Formula; Symmetry; Case; Functional; Result
Ni₂AuIn₂; P4/mbm; Hg_In defect, 1 in 12; r2SCAN; substitution energy 0.81 eV
CsKLiSb; P21/m; -; r2SCAN; formation energy -0.62 eV per atom